DFT results

Within r2SCANh, Rb2K2Ge9 (rubidium potassium germanide) (space group I4mm) is found to have a formation energy from the elements of -0.1 eV/atom.
Ni4RhBe4Si (nickel rhodium beryllium silicide) (space group P4/m) was studied in r2SCAN meta-GGA, where its formation energy from the elements equals -0.5 eV/atom.
Within r2SCAN+rVV10, the La-Sc-Bi compound LaSc26Bi13 (space group P4mm) is found to have a formation energy from the elements of -0.7 eV/atom.
V5CuB6 (vanadium copper boride) (space group Amm2) was studied in r2SCAN meta-GGA, where its formation energy from the elements equals -0.7 eV/atom.